DFT results

crystal & space group & system & theory & remark & apparent carrier concentration from the magnitude of the mean Hall coefficient at 295 K [×10²² cm⁻³] & Hall mobility per nm of mean free path at 295 K [cm² V⁻¹ s⁻¹] \\
\hline
La$_2$Au & #62 & r2SCAN cell and atomic positions, with c > a > b & r²SCAN + SOC + Boltzmann transport with a constant mean free path & the same calculation in r2SCAN missed its lab check; so anisotropic that a polycrystal's value can lie far from the mean & 1.82 & 1.50 \\
Ca$_3$Ag$_2$Al$_7$ & #166 & cell and coordinates from the r²SCAN meta-GGA & HSE06 + Boltzmann transport with a constant mean free path & the same calculation in r2SCAN missed its lab check; the mean Hall coefficient's sign depends on the scattering that is assumed & 42.0 & 0.0943 \\
D022 Al$_3$Hf & - & cell and coordinates from the r²SCAN meta-GGA & HSE06 + Boltzmann transport with a constant mean free path & the same calculation in r2SCAN missed its lab check & 2.62 & 1.55 \\
AuCd-type MoIr & - & r2SCAN cell and atomic positions, with c > a > b & PBEsol + Boltzmann transport with a constant mean free path & the same calculation in r2SCAN missed its lab check & 4.46 & 2.05 \\